Simulation summary

Formula, Space group, Case, Functional, Remark, Result
orthorhombic IrPdSi2, Pmn2_1, -, PET-MAD-S 1.6 (machine-learned potential), -, atomic volume 14.4 Å³ per atom
trigonal In2GaPSb2, P3m1, -, HSEsol, -, calculated band-gap energy 0.00 eV
rhombohedral SbY3O6, R3, -, SevenNet-l3i5+D3(BJ) (machine-learned potential), -, bulk modulus B 98 GPa
trigonal IrNi3Si2, P-3m1, -, SCAN, doubtful: it includes the strain energy of another functional's geometry, formation enthalpy -0.53 eV per atom
hexagonal Ru3Rh, P-6m2, -, WC, -, density of electronic states g(E) within roughly 0.2 eV on either side of the Fermi level 0.896 states/eV per atom; Fermi-surface average of vF 5.203 10⁵ m/s
Ge2BiSb3Te8, -, "2D form, +1.5% biaxial strain in its plane", PBE, -, strain-induced change in total energy 3.075 meV atom⁻¹; avg. in-plane σ2D (tension > 0) 1.461 N/m
Be3CdS2Se2, R3m, on the lattice of Be3ZnS2Se2, PBEsol, -, conduction-band effective mass 0.37 m_e
trigonal Cr3Mo3CN5, P3m1, -, AM05, -, total magnetic moment per atom 0.58 μB per atom
monoclinic WGeSi, C2/m, -1.2% biaxial strain in the (010) plane, r2SCAN, -, atomic volume 14.0 Å³ per atom
Re2VS4Se2, -, "2D form, +1% biaxial strain in its plane", PBEsol, -, density of electronic states g(E) within roughly 0.2 eV on either side of the Fermi level 0.350 states/eV per atom; strain-induced change in total energy 2.006 meV atom⁻¹; avg. in-plane σ2D (tension > 0) 1.257 N/m
Ni4SiGe3, Pmn21, +2% uniaxial strain along [001], PET-OMat-S (machine-learned potential), -, atomic volume 13.3 Å³ per atom
monoclinic Tl6ClBr5, C2/m, -, HSE06@PBE, -, calculated smallest valence-to-conduction band gap at the same k-point 2.488 eV
PtMoSe3Te, -, sheet, r2SCAN, -, mean distance to the closest neighbouring atom 2.512 Å; height difference Δz between the highest and lowest atoms 3.807 Å; unit cell dimension a 3.558 Å; unit cell dimension b 6.247 Å; mean distance d_avg of the 6 nearest atoms from the Pt site 2.576 Å
cubic PbZrO3, Pm-3m, -, r2SCAN, -, formation enthalpy -2.66 eV per atom
tetragonal PbHgSSe, P4/mmm, -, PET-OMat-S (machine-learned potential), -, elastic tensor component C44 13.96 GPa; ν_VRH 0.318; longitudinal wave velocity of the polycrystalline aggregate 3.055 km s⁻¹; polycrystalline transverse sound velocity 1.577 km s⁻¹; θD^el 177.6 K
rhombohedral Na2TaNbO6, R3, -, MACE-MPA-0 (machine-learned potential), without LO-TO splitting, highest Γ-point phonon frequency 906 cm⁻¹
orthorhombic CoPtPdZn, Pmm2, -, r2SCAN, -, total magnetic moment per atom 0.62 μB per atom
tetragonal ordered Sn0.5Ge0.5O, P4mm, -, LDA, doubtful: it includes the strain energy of another functional's geometry, energy difference ΔE with respect to the P4/nmm ordered configuration 6.017 meV atom⁻¹
In2B4N5P, P3m1, -, rVV10, doubtful: it includes the strain energy of another functional's geometry, formation enthalpy 0.38 eV per atom
monoclinic Nb4VCr2N7, C2/m, -, vdW-DF-cx, doubtful, density of electronic states g(E) within roughly 0.4 eV on either side of the Fermi level 0.510 states/eV per atom; spin polarisation near the Fermi level -4.52 %; largest atomic spin magnetic moment 2.005 Bohr magnetons
orthorhombic AlB2P2As, Imm2, -3% uniaxial strain along [010], PET-OMAD-S (machine-learned potential), -, strain-induced change in total energy 8.206 meV atom⁻¹; longitudinal stress in uniaxial tension (+) or compression (−) -5.898 GPa
monoclinic ordered Hf0.5Ti0.5Se2, Pc, -, LDA, doubtful: it includes the strain energy of another functional's geometry, formation enthalpy -1.07 eV per atom
orthorhombic CdSnZnO3, Pmm2, -, PBEsol, -, atomic volume 17.0 Å³ per atom
monoclinic Y3Sc2In3N8, Cm, +2% biaxial strain in the (010) plane, PET-OMAD-S (machine-learned potential), -, strain-induced change in total energy 10.76 meV atom⁻¹; mean in-plane stress (negative in compression) 6.657 GPa